[rigid-ion Morse (force field)] Ruddlesden-Popper Ba2ZrO4 (I4/mmm), +2% uniaxial strain along [100], other dimensions held: strain energy Es = 5.149 meV/atom, applied uniaxial stress (σ > 0 for tension) = 4.655 GPa
[r²SCAN] BiSb3O8 (#5), +1% isotropic strain within the (001) plane: strain energy Es = 1.964 meV/atom, average in-plane stress (tensile positive) = 2.393 GPa
[PET-MAD-S 1.6 (machine-learned potential)] ScIn2AlN4 (Cmmm), -3% uniaxial strain along [001]: strain energy Es = 11.23 meV/atom, applied uniaxial stress (σ > 0 for tension) = -11.02 GPa
[PET-MAD-S 1.6 (machine-learned potential)] ScGaAlN3 (#156), +1.5% isotropic strain within the (0001) plane: strain energy Es = 7.833 meV/atom, average in-plane stress (tensile positive) = 8.471 GPa
[PET-OMAD-S (machine-learned potential)] Cd2Hg2ZnSe5 (#8), -1.5% isotropic strain within the (001) plane: strain energy Es = 2.247 meV/atom, average in-plane stress (tensile positive) = -0.891 GPa
[r²SCAN] Hg2Cd2Se3Te (#6), +1.5% isotropic strain within the (100) plane: strain energy Es = 3.282 meV/atom, average in-plane stress (tensile positive) = 1.128 GPa
[MS-B86bl] BeO (F-43m), +2% biaxial strain in the (110) plane, other dimensions held: strain energy Es = 8.663 meV/atom, average in-plane stress (tensile positive) = 9.981 GPa
[GGA-PBEsol] InGa2N3 (#119), [001] axis strained by +3%, remaining dimensions unchanged: strain energy Es = 8.064 meV/atom, applied uniaxial stress (σ > 0 for tension) = 6.888 GPa
[PET-MAD-S 1.6 (machine-learned potential)] SnSi3 (#115), uniaxially strained by -1.5% along [100]: strain energy Es = 2.021 meV/atom, applied uniaxial stress (σ > 0 for tension) = -1.761 GPa
[r²SCAN] ZrSnO4 (#119), +1.6% isotropic strain within the (001) plane: strain energy Es = 5.403 meV/atom, average in-plane stress (tensile positive) = 3.986 GPa
[PET-MAD-S 1.6 (machine-learned potential)] cubic SrF2, [001], [110] shear strain component = +4.5%: strain energy Es = 3.516 meV/atom, τ = 1.502 GPa
[r²SCAN+D3(BJ)] Hf2SnS4TeSe (#8), [100], [010] shear strain component = +2.25% (remark: doubtful): strain energy Es = 1.704 meV/atom
[GGA-PBEsol] cubic Ca2Sn (#225), uniaxially strained by +2% along [001]: strain energy Es = 2.512 meV/atom, applied uniaxial stress (σ > 0 for tension) = 1.194 GPa
[optB88-vdW] CaCdAsH (#186), uniaxially strained by +0.5% along [11-20]: strain energy Es = 0.118 meV/atom, applied uniaxial stress (σ > 0 for tension) = 0.364 GPa
[PET-OMat-S (machine-learned potential)] Mg4CdZnO6 (#164), uniaxially strained by -2.4% along [0001]: strain energy Es = 4.768 meV/atom, applied uniaxial stress (σ > 0 for tension) = -6.218 GPa
[PET-MAD-S 1.6 (machine-learned potential)] BaCuAs2 (#63), -1.5% (001) biaxial strain, out-of-plane dimension fixed: strain energy Es = 4.731 meV/atom, average in-plane stress (tensile positive) = -2.329 GPa